Computed values

PET-OMat-S (machine-learned potential) gives HfCu$_{2}$Te$_{3}$ [P2$_{1}$/m, #11] (remark: doubtful: it includes the strain energy of another functional's geometry) a ΔH$_{f}$ of -0.47 eV atom⁻¹.
PET-OMat-S (machine-learned potential) predicts that Cr$_{3}$V$_{3}$Ge$_{2}$ [R32, #155] has a mean atomic volume of 12.7 Å³ per atom.
r2SCAN meta-GGA predicts that Ga$_{6}$FeGe$_{2}$ [P$\bar{6}$2m, #189] (lattice fixed to that of FeAl$_{6}$Ge$_{2}$) has a bulk modulus B of 103 GPa.
PET-MAD-S 1.6 (machine-learned potential) gives Mg$_{3}$Zn$_{4}$Se$_{3}$Te$_{4}$ [R3m, #160] (remark: without LO-TO splitting) an ω$_{max}$(Γ) of 331 cm^-1.